Computed values

At the HSE06-D3(BJ)//r²SCAN+rVV10 level, the etch step (*C)SiF3 + HF(g) + H2O(g) → *CH + H2O(g) + SiF4(g) (HF breaking the last Si-C back bond, with H2O as the proton's relay; once the site has reacted with 2 HF) on H-covered 4H-SiC(0001) with one adatom bound to each topmost Si (simulation box with 0.98 nm² in-plane area) (remark: not checked against measurements; may include the relief of strain in an etched pit; on the hexagonally stacked one of this polytype's two terraces) shows a relative energy of the separated products (separated reactants = 0) of -2.88 eV, an energy of reaction from infinitely separated reactants to surface-bound products prior to desorption of -3.55 eV and a total desorption energy of the two gaseous products of 0.66 eV.
According to DFT (r2SCAN), an ordered alloy with P on 1 of 16 Cu sites in copper (No. 225) (neutral Im-3m Cu15P cell, [110] uniaxial tensile loading, all other stresses relaxed to zero) has a strain perpendicular to both the pulling direction and [001] at 10% axial extension of 3.0 %.
At the optB86b-vdW on r²SCAN geometries level, the point defect Ga_W in hexagonal tungsten carbide (No. 187) (remark: not checked against measurements) shows a solution energy of Ga relative to bulk Ga and bulk W of 4.79 eV.
According to DD-PBE0 on HSE06 geometries, the point defect Hg_Ge in tetragonal germania (charge -1, spin 1/2, about D2h symmetry, nucleus: O with 2 Ge at 1.83 to 1.85 Å and 1 Hg at 2.09 Å, 2.09 Å from the atom with the most spin, mean of 4 alike) has an isotropic hyperfine parameter a for ¹⁷O of -60.3 MHz, a ¹⁷O dipolar hyperfine coupling T (A∥ = a_iso + 2T) of -28.4 MHz, an oxygen-17 quadrupole coupling constant (QCC) of 8.67 MHz and a net spin within the atom's Voronoi cell of 0.162 electrons.
According to LAK on r²SCAN geometries, an O atom (bonded to 2 In and 1 Ga; 3.51 Å from the defect) at an O vacancy with one H 2.3 Å away (charge -1; as H on metal; the missing O was bonded to 1 In and 2 Ga; the metals nearest to the vacant site are Ga at 1.7 Å, In at 1.7 Å, Ga at 2.2 Å, Zn at 3.2 Å and In at 3.2 Å) in amorphous indium gallium zinc oxide with an atomic ratio of In:Ga:Zn = 2:1:1 (remark: such values missed their lab check; a learned potential made the glass; it may ionize in a larger cell; metals trap two of the electrons, and in HSE06 such forms are almost never as stable as charge +1) has a ¹⁷O quadrupolar coupling constant C_Q of 4.87 MHz.
According to DFT (r2SCAN), Ga on C's site in HfC (Fm-3m) has a QTAIM atomic charge q(Ga) of -0.98 e, an atomic magnetic moment of gallium of 0 μB, an Ω_rel of 12.0 Å³ and a d_min(Ga-Hf) of 2.51 angstrom.
At the HISS level, an O_i-H_i pair in monoclinic hafnia (μ_tot(q = +2) = 1 μB, μ_tot(q = +1) = 0 μB, q = +1 in a metastable atomic configuration) (remark: the pair isn't bound at some charges; one vibration describes it poorly; one charge is only metastable; the host also self-traps holes; from an extrapolated curve; such barriers missed their lab check, and real ones can be far lower) shows a classical h⁺ capture barrier (CCD curve crossing, q_initial = +1) of 0.05 eV and a Marcus barrier for valence-band hole capture by the +1 charge state of 0.03 eV.
According to DFT (r2SCAN), a Cl_O-Ca_Ga pair in beta-gallium(III) oxide (lowest-energy structure taken separately for each charge) (remark: not checked against measurements) has a lowest principal value of the force dipole tensor at defect charge q = 0 (positive when it dilates the crystal) of 22.0 eV, an intermediate eigenvalue of the elastic dipole tensor in charge state 0 (positive for lattice expansion) of 25.0 eV and a highest principal component of the elastic dipole tensor, P_max (charge state 0, positive for expansion of the host) of 28.2 eV.
At the r²SCAN with semicore states level, an In atom (bonded to 5 O at 2.08 to 2.27 Å) in amorphous indium gallium zinc oxide with an atomic ratio of In:Ga:Zn = 3:2:1 (melt-quench model no. 5, without defects) (remark: such values missed their lab check, which had only other elements; a learned potential made the glass) shows a C_Q (e²qQ/h) of ¹¹⁵In of 314 MHz.
According to r²SCAN-D4//ωB97X-D3(BJ), the gas-phase dissociative ionization e⁻ + Pt(CO)3(NMe3) → Pt(CO)2(NMe3)⁺ + CO + 2 e⁻ (remark: not checked against measurements) has a 0 K thermochemical limit for the reaction of 8.21 eV.
At the DFT (r2SCAN) level, Cd on Al's site at the Al core of the 30° Shockley partial in AlSb (F-43m) (Burgers vector 1/6⟨112⟩, line along ⟨110⟩, glide plane (111), core structure: glide set, with its core atoms paired along the line, one defect per 17.5 Å of line) (remark: this method missed its lab check in Si; includes the potential of a charged line, which depends on the cell) shows a dislocation binding energy of the defect with charge -1, positive if attractive of 0.11 eV.
According to PBE0-D3(BJ) on r²SCAN+rVV10 geometries, the reaction Ge-Se + H2 → Ge-H + H-Se of one molecule with one Ge-Se bond in non-crystalline GeSe2 (one bond selected for low E_TS, r = 2.56 Å, CN(attacked Ge) = 2 Se, CN(leaving Se) = 2 Ge, θ(Ge–Se–Ge) = 111°) (remark: a learned potential made the glass; the highest of 2 saddles; a higher saddle may lie on the way) has a theoretical supercell bandgap at the Γ point in the transition state of 2.28 eV.